With evGW0@r2SCAN, we obtain for GaIn7Se4S4 (space group P3m1) (+1.5% biaxial strain in the (0001) plane) a calculated E_gap of 1.26 eV. Calculations on RuPd3Ir2Si3 (ruthenium palladium iridium silicide) (space group Amm2) with HSE12s+SOC yield a DOS within ~0.4 eV of EF of 0.452 states/eV per atom. With DFT-LDA, we obtain for V2TiWS8 (vanadium titanium tungsten sulfide) (space group Pmm2) a DOS within ~0.4 eV of EF of 0.534 states/eV per atom, a spin polarisation near the Fermi level of 11.09 % and a highest spin moment of any atom of 0.781 μB. With r2SCAN+D3(BJ), we obtain for Hf2TiTe6 (hafnium titanium telluride) (space group C2/m) (-1% biaxial strain in the (100) plane) a cell volume per atom of 30.1 Å³ per atom.